r2SCAN run on ReMnSr2Si2 (P-4m2, #115) (remark: doubtful: the cell and its end members may not have kept one structure) finished: ΔH_mix relative to SrMnSi (P4/nmm) and SrReSi (P4/nmm) = -61.46 meV per atom